Relaxed structures from a DFT study of Ni on In's site at the In core of the 90° Shockley partial in InP (F-43m)

They can include metastable forms and reference structures, such as a clean host or a free molecule. Learned potentials proposed many of the starting structures, and made any amorphous part.

The defect in the dipole's cell (In287NiP288, charge -1), relaxed in r2SCAN:
576
Lattice="20.4103 -20.5032 0.021 22.9027 20.5032 -0.0398 0 0 16.707" pbc="T T T"
P 16.282 -14.093 0.018
In 18.702 -13.241 0.015
P 11.419 -10.674 0.03
P 18.674 -10.678 0.01
In 21.089 -9.826 0.005
P 21.131 -7.265 0.004
In 30.683 -6.456 0.014
In 23.541 -6.403 -0.002
In 8.968 -6.346 0.023
P 37.674 -3.896 0.017
P 8.885 -3.784 0.025
In 3.981 -2.977 0.012
P 3.634 -0.427 0.01
In 8.276 0.428 0.044
P 36.882 2.933 0.005
P 7.946 2.985 -0.004
In 39.292 3.844 -0.014
In 17.356 3.905 -0.004
P 17.435 6.448 0.004
P 24.596 6.418 -0.01
P 31.885 6.355 0.037
In 34.313 7.241 0.006
In 19.825 7.29 -0.007
In 27.02 7.263 -0.004
P 12.648 9.791 -0.017
P 19.839 9.841 0.001
P 27.058 9.827 -0.006
In 15.04 10.637 0.027
In 22.236 10.699 -0.01
In 29.479 10.689 0.009
P 22.188 13.256 -0.013
P 29.456 13.256 -0.009
In 17.379 14.061 0.002
In 24.593 14.11 -0.017
P 24.471 16.668 -0.032
In 19.627 17.507 -0.019
In 31.878 3.77 0.1
P 15.001 13.183 0.079
In 33.112 -3.062 0.23
In 14.522 0.591 0.218
P 33.818 -0.647 0.762
In 12.031 0.596 1.46
P 12.742 -3.697 1.912
P 35.979 -0.529 1.895
In 12.668 -6.278 2.025
P 29.992 -0.5 2.001
P 22.916 -0.425 2.047
In 25.367 0.44 1.979
P 11.424 3.043 2.017
In 6.757 3.904 2.039
In 9.076 7.266 2.015
P 22.901 20.066 2.027
P 17.637 -17.51 2.102
In 20.046 -16.655 2.098
P 19.921 -14.097 2.098
P 27.087 -14.056 2.067
In 15.031 -13.268 2.109
In 22.328 -13.247 2.09
P 15.034 -10.682 2.096
P 22.286 -10.688 2.09
P 29.455 -10.691 2.068
In 31.862 -9.893 2.084
In 10.217 -9.764 2.12
In 17.461 -9.82 2.099
In 24.686 -9.83 2.084
P 31.85 -7.358 2.083
P 17.508 -7.251 2.098
P 24.713 -7.273 2.085
P 10.235 -7.176 2.107
In 19.936 -6.401 2.093
In 27.112 -6.426 2.079
P 27.207 -3.869 2.071
P 5.234 -3.817 2.112
P 20.083 -3.838 2.093
In 22.51 -2.968 2.076
In 29.604 -3.043 2.077
In 36.508 -3.021 2.114
In 7.656 -2.914 2.144
In 15.266 -2.927 2.061
P 15.901 -0.446 2.124
In 4.818 0.431 2.121
In 18.266 0.429 2.108
In 40.891 0.441 2.051
P 4.399 2.973 2.076
P 18.498 2.986 2.079
P 25.7 2.988 2.055
In 35.567 3.693 2.106
In 28.162 3.813 2.061
In 13.783 3.94 2.051
In 20.89 3.857 2.078
P 35.513 6.304 2.081
P 21.001 6.415 2.081
P 28.242 6.385 2.076
P 13.841 6.477 2.081
In 30.679 7.232 2.129
In 16.242 7.273 2.092
In 23.402 7.281 2.08
P 16.245 9.818 2.11
P 23.436 9.841 2.08
P 30.707 9.817 2.097
In 18.633 10.678 2.091
In 25.848 10.698 2.081
P 18.584 13.23 2.091
P 25.816 13.26 2.075
In 20.972 14.096 2.077
In 28.233 14.127 2.08
P 20.846 16.649 2.062
In 23.233 17.515 2.054
In 34.225 -6.498 2.208
P 7.267 -0.376 2.231
P 33.04 2.864 2.233
P 34.166 -3.966 2.349
In 32.335 0.38 2.554
P 12.315 -0.426 3.837
In 28.801 0.425 4.038
In 37.236 0.416 3.989
P 13.854 -7.176 4.149
P 30.643 -4.065 4.146
In 11.643 -2.887 4.086
P 26.408 -0.439 4.133
P 39.718 -0.427 4.134
P 14.924 2.974 4.121
P 7.876 3.111 4.145
In 10.266 3.95 4.104
In 24.497 3.854 4.148
P 10.26 6.49 4.117
P 24.446 16.65 4.149
P 21.234 -17.521 4.192
In 23.631 -16.663 4.187
P 16.29 -14.093 4.192
P 23.514 -14.108 4.183
In 18.71 -13.242 4.187
In 25.906 -13.249 4.174
P 11.42 -10.683 4.199
P 18.679 -10.679 4.184
P 25.857 -10.699 4.174
In 28.255 -9.873 4.158
In 13.832 -9.763 4.175
In 21.094 -9.829 4.181
P 21.132 -7.268 4.179
P 28.25 -7.331 4.166
In 30.662 -6.586 4.173
In 16.305 -6.363 4.187
In 23.54 -6.406 4.173
In 9.031 -6.241 4.197
P 37.714 -3.874 4.191
P 16.422 -3.8 4.193
P 23.67 -3.847 4.168
P 9.069 -3.637 4.201
In 3.947 -2.992 4.189
In 18.886 -2.963 4.179
In 26.077 -2.989 4.159
P 3.564 -0.448 4.162
P 19.342 -0.431 4.241
In 1.159 0.431 4.157
In 14.704 0.403 4.192
In 21.771 0.438 4.175
P 29.35 2.943 4.177
P 22.077 2.989 4.162
P 36.885 2.969 4.181
In 17.309 3.836 4.162
In 39.307 3.845 4.152
P 31.881 6.338 4.238
P 17.407 6.395 4.177
P 24.612 6.418 4.16
In 34.313 7.229 4.168
In 12.658 7.296 4.165
In 19.801 7.257 4.169
In 27.034 7.277 4.16
P 12.646 9.835 4.17
P 19.827 9.814 4.173
P 27.079 9.847 4.164
In 15.052 10.636 4.203
In 22.223 10.682 4.169
In 29.502 10.728 4.175
P 15.029 13.174 4.247
P 22.176 13.238 4.165
P 29.511 13.31 4.162
In 17.395 14.078 4.182
In 24.578 14.095 4.161
In 19.664 17.535 4.152
In 31.86 3.749 4.315
In 32.938 -3.115 4.436
In 8.361 0.593 4.364
P 32.259 -0.626 5.074
In 10.844 0.603 5.612
P 30.184 -0.632 5.924
P 36.188 -0.473 6.138
In 29.592 -3.124 6.221
In 40.918 0.443 6.211
In 25.314 0.459 6.248
P 11.434 3.043 6.163
In 20.881 3.842 6.247
In 13.822 3.863 6.219
In 28.12 3.853 6.235
P 13.838 6.419 6.235
In 9.067 7.292 6.212
In 23.399 7.267 6.248
P 25.804 13.24 6.247
In 28.218 14.101 6.243
P 20.853 16.652 6.244
In 23.241 17.523 6.244
P 22.941 20.078 6.241
P 17.628 -17.51 6.289
In 20.042 -16.657 6.288
P 19.918 -14.098 6.281
P 27.088 -14.066 6.277
In 22.327 -13.252 6.278
In 15.075 -13.214 6.278
P 22.285 -10.692 6.272
P 29.453 -10.668 6.255
P 15.048 -10.641 6.268
In 31.859 -9.863 6.28
In 10.216 -9.772 6.284
In 17.477 -9.808 6.272
In 24.686 -9.836 6.267
P 24.709 -7.28 6.264
P 31.851 -7.325 6.287
P 10.23 -7.185 6.282
P 17.519 -7.246 6.268
In 27.113 -6.453 6.26
In 19.944 -6.399 6.268
In 12.668 -6.301 6.267
P 27.194 -3.897 6.253
P 5.208 -3.85 6.268
P 20.084 -3.841 6.264
P 12.737 -3.719 6.27
In 22.509 -2.975 6.259
In 36.523 -3.02 6.269
In 7.619 -2.929 6.264
In 15.237 -2.912 6.304
P 6.998 -0.442 6.297
P 22.902 -0.432 6.279
In 4.636 0.421 6.293
In 18.091 0.435 6.313
P 4.386 2.978 6.262
P 18.476 2.978 6.256
P 25.674 3.002 6.252
In 35.661 3.845 6.284
In 6.756 3.888 6.258
P 20.995 6.403 6.255
P 28.227 6.413 6.259
P 35.561 6.409 6.264
In 16.231 7.256 6.265
In 30.665 7.256 6.3
P 16.243 9.805 6.288
P 23.432 9.827 6.255
P 30.7 9.833 6.27
In 18.634 10.663 6.262
In 25.844 10.68 6.252
P 18.594 13.214 6.26
In 20.978 14.097 6.256
In 34.243 -6.505 6.351
P 34.2 -3.963 6.449
P 15.631 -0.374 6.426
P 33.235 2.935 6.416
In 33.881 0.45 6.765
P 10.561 -0.453 7.954
P 26.616 -0.432 8.248
In 29.11 0.433 8.156
In 37.378 0.402 8.196
In 10.287 3.92 8.247
P 30.788 -3.865 8.346
P 23.686 -3.839 8.345
In 26.094 -2.963 8.33
In 11.273 -2.903 8.26
P 39.776 -0.445 8.31
In 21.698 0.44 8.349
P 7.946 2.965 8.308
P 22.045 2.987 8.349
P 29.388 2.975 8.297
P 14.994 3.098 8.331
In 17.366 3.901 8.348
In 24.468 3.861 8.339
In 39.305 3.856 8.342
P 24.588 6.417 8.347
P 10.256 6.46 8.291
In 12.659 7.263 8.316
In 19.827 7.287 8.346
P 12.651 9.802 8.331
P 27.05 9.823 8.348
In 22.237 10.694 8.346
P 29.441 13.241 8.34
P 22.188 13.251 8.346
In 17.396 14.041 8.348
In 24.593 14.105 8.339
P 24.471 16.661 8.331
In 19.648 17.501 8.334
P 21.25 -17.52 8.381
In 23.649 -16.663 8.383
P 16.285 -14.085 8.372
P 23.529 -14.103 8.369
In 18.706 -13.237 8.369
In 25.918 -13.222 8.368
P 11.417 -10.667 8.381
P 18.676 -10.674 8.364
P 25.884 -10.669 8.358
In 13.837 -9.781 8.366
In 21.092 -9.823 8.359
In 28.286 -9.826 8.351
P 21.134 -7.262 8.357
P 28.307 -7.27 8.351
P 13.876 -7.204 8.352
In 8.951 -6.372 8.372
In 16.321 -6.383 8.363
In 23.545 -6.401 8.352
In 30.708 -6.43 8.367
P 37.698 -3.916 8.353
P 8.857 -3.818 8.367
P 16.457 -3.826 8.366
In 3.979 -2.979 8.368
In 18.904 -2.979 8.36
P 19.275 -0.437 8.392
In 1.185 0.431 8.402
In 8.194 0.388 8.367
P 36.892 2.94 8.362
In 31.875 3.772 8.445
P 17.437 6.445 8.353
P 31.884 6.356 8.386
In 27.012 7.261 8.351
In 34.309 7.251 8.353
P 19.839 9.839 8.354
In 15.045 10.64 8.376
In 29.471 10.678 8.361
P 15.009 13.187 8.426
P 3.616 -0.434 8.459
In 33.196 -3.081 8.611
In 14.501 0.591 8.553
P 33.944 -0.61 9.222
In 11.977 0.632 9.743
P 36 -0.619 10.116
P 12.709 -3.653 10.334
P 30.023 -0.497 10.321
In 25.36 0.442 10.333
P 11.426 3.081 10.331
P 27.112 -14.104 10.44
P 22.289 -10.686 10.444
P 29.456 -10.699 10.434
In 31.863 -9.902 10.438
In 24.69 -9.827 10.443
P 31.846 -7.365 10.437
P 24.72 -7.271 10.437
In 19.938 -6.405 10.447
In 27.12 -6.425 10.432
In 12.656 -6.25 10.411
P 27.22 -3.866 10.417
In 22.509 -2.971 10.429
In 29.619 -3.04 10.425
In 15.243 -2.914 10.433
P 22.912 -0.428 10.411
In 40.869 0.448 10.425
P 4.444 2.966 10.443
P 18.464 2.977 10.449
P 25.695 2.989 10.41
In 35.548 3.714 10.441
In 6.825 3.844 10.407
In 20.865 3.848 10.442
In 28.157 3.817 10.414
In 13.786 3.968 10.38
P 35.508 6.316 10.43
P 20.988 6.408 10.441
P 28.238 6.387 10.43
P 13.841 6.497 10.427
In 9.087 7.258 10.398
In 16.246 7.275 10.44
In 23.392 7.275 10.438
P 23.432 9.836 10.439
P 30.705 9.818 10.449
In 18.637 10.674 10.446
In 25.844 10.694 10.437
P 18.586 13.226 10.45
P 25.816 13.257 10.432
In 20.974 14.093 10.436
In 28.234 14.123 10.433
P 20.845 16.648 10.427
In 23.235 17.513 10.416
P 22.873 20.061 10.421
P 17.641 -17.504 10.462
In 20.053 -16.649 10.464
P 19.92 -14.094 10.455
In 15.029 -13.264 10.461
In 22.327 -13.244 10.45
P 15.032 -10.68 10.455
In 10.216 -9.767 10.473
In 17.461 -9.822 10.454
P 17.511 -7.255 10.458
P 10.232 -7.18 10.458
P 5.237 -3.818 10.464
P 20.085 -3.844 10.452
In 36.517 -3.131 10.458
In 7.659 -2.921 10.494
In 4.891 0.426 10.524
In 18.143 0.425 10.51
In 30.675 7.235 10.478
P 16.248 9.818 10.461
In 34.228 -6.538 10.564
P 15.729 -0.408 10.576
P 33.03 2.882 10.586
P 34.167 -4.003 10.735
P 7.385 -0.367 10.654
In 32.336 0.406 10.948
P 11.768 -0.204 12.238
P 39.576 -0.433 12.437
In 28.814 0.421 12.366
In 37.083 0.418 12.396
P 21.257 -17.519 12.547
In 23.659 -16.664 12.541
P 16.277 -14.103 12.543
P 23.519 -14.11 12.536
In 25.917 -13.264 12.528
In 18.698 -13.249 12.54
P 18.675 -10.687 12.536
P 25.859 -10.711 12.527
In 28.256 -9.88 12.521
In 13.829 -9.758 12.533
In 21.089 -9.834 12.532
P 21.134 -7.275 12.529
P 28.246 -7.339 12.522
P 13.853 -7.17 12.512
In 30.659 -6.598 12.531
In 16.306 -6.36 12.542
In 23.54 -6.408 12.522
P 30.633 -4.077 12.497
P 23.674 -3.851 12.514
P 16.416 -3.799 12.548
In 3.956 -2.997 12.545
In 18.882 -2.97 12.535
In 26.079 -2.99 12.501
In 11.525 -2.782 12.468
P 3.59 -0.452 12.531
P 26.423 -0.442 12.47
In 1.173 0.433 12.523
In 21.746 0.434 12.526
P 29.35 2.942 12.524
P 8.002 3.044 12.513
P 14.854 3.001 12.484
P 22.066 2.984 12.517
P 36.854 2.969 12.514
In 17.265 3.826 12.528
In 24.489 3.85 12.503
In 39.293 3.836 12.5
In 10.382 3.908 12.511
P 17.388 6.387 12.534
P 24.606 6.413 12.516
P 10.285 6.452 12.488
In 34.31 7.232 12.526
In 12.666 7.293 12.529
In 19.785 7.251 12.528
In 27.029 7.27 12.517
P 12.646 9.829 12.525
P 19.82 9.809 12.533
P 27.074 9.84 12.519
In 22.217 10.678 12.527
In 29.497 10.718 12.53
P 22.176 13.237 12.525
P 29.5 13.297 12.517
In 17.391 14.06 12.545
In 24.58 14.093 12.518
P 24.452 16.65 12.508
In 19.635 17.529 12.503
P 11.419 -10.68 12.555
In 9.022 -6.276 12.551
P 37.694 -3.889 12.571
P 9.031 -3.684 12.554
P 19.309 -0.434 12.593
In 14.371 0.473 12.594
P 31.875 6.353 12.589
In 15.055 10.619 12.561
P 15.027 13.155 12.609
In 31.849 3.771 12.669
In 32.922 -3.128 12.81
In 8.691 0.576 12.765
P 32.225 -0.638 13.399
Ni 11.074 0.545 14.175
P 30.159 -0.648 14.266
P 36.098 -0.479 14.537
In 40.824 0.432 14.535
P 11.389 2.772 14.536
P 17.614 -17.515 14.63
In 20.034 -16.666 14.629
P 19.907 -14.106 14.63
P 27.107 -14.094 14.617
In 22.316 -13.256 14.624
In 15.069 -13.224 14.633
P 15.049 -10.652 14.615
P 22.277 -10.697 14.623
P 29.454 -10.692 14.611
In 31.856 -9.879 14.638
In 10.219 -9.772 14.645
In 17.476 -9.814 14.623
In 24.677 -9.839 14.611
P 17.524 -7.254 14.614
P 24.7 -7.284 14.614
P 31.84 -7.343 14.644
P 10.232 -7.184 14.64
In 27.103 -6.458 14.611
In 19.948 -6.405 14.617
In 12.657 -6.264 14.611
P 27.172 -3.904 14.601
P 5.221 -3.839 14.627
P 20.093 -3.85 14.61
P 12.708 -3.673 14.594
In 29.569 -3.142 14.571
In 22.516 -2.98 14.606
In 36.484 -3.021 14.643
In 7.64 -2.943 14.625
In 15.212 -2.895 14.644
P 7.185 -0.419 14.61
P 22.923 -0.439 14.606
In 4.768 0.432 14.595
In 18.023 0.434 14.639
In 25.334 0.454 14.589
P 4.433 2.979 14.603
P 18.454 2.974 14.608
P 25.679 2.999 14.6
In 13.719 3.808 14.606
In 20.865 3.837 14.599
In 28.126 3.846 14.59
In 35.636 3.83 14.645
In 6.819 3.854 14.609
P 13.808 6.378 14.602
P 20.989 6.4 14.61
P 28.231 6.408 14.612
P 35.556 6.397 14.615
In 16.204 7.227 14.627
In 9.085 7.266 14.577
In 23.395 7.265 14.603
P 16.231 9.782 14.648
P 23.433 9.826 14.61
P 30.702 9.835 14.626
In 18.621 10.655 14.621
In 25.845 10.682 14.608
P 18.583 13.21 14.628
P 25.811 13.244 14.602
In 20.966 14.099 14.608
In 28.228 14.106 14.602
P 20.836 16.658 14.594
In 23.227 17.524 14.591
P 22.871 20.075 14.557
In 34.231 -6.523 14.709
P 15.533 -0.348 14.731
In 30.665 7.259 14.66
P 34.172 -3.989 14.813
P 33.208 2.944 14.756
In 33.749 0.444 15.141
P 10.64 -0.31 16.242
In 29.124 0.423 16.518
In 11.281 -2.794 16.589
P 26.623 -0.435 16.6
In 37.312 0.374 16.63
In 10.33 3.844 16.586
P 10.265 6.404 16.647
P 21.245 -17.525 16.713
In 23.643 -16.668 16.709
P 23.521 -14.108 16.708
In 25.907 -13.222 16.688
P 25.871 -10.672 16.698
In 13.839 -9.787 16.709
In 28.273 -9.836 16.695
P 28.284 -7.286 16.702
P 13.883 -7.212 16.673
In 16.324 -6.383 16.701
P 30.731 -3.904 16.697
P 16.461 -3.827 16.688
P 23.683 -3.841 16.699
In 18.908 -2.979 16.699
In 26.091 -2.964 16.687
P 19.308 -0.44 16.673
P 39.737 -0.443 16.662
In 1.183 0.426 16.689
In 21.724 0.439 16.669
P 22.056 2.988 16.689
P 29.392 2.968 16.653
P 14.987 3.103 16.691
In 24.478 3.86 16.686
In 12.651 7.251 16.682
